* Na3AsS4 in Pmn21: r²SCANh calculated energy gap 3.42 eV
* Y2Ni6B in Fm-3m: r²SCAN+rVV10 (remark: doubtful: the average over energy may be far from the value at the Fermi level itself, and can even change the other way) density of electronic states g(E) within roughly 0.2 eV on either side of the Fermi level 0.685 states/eV per atom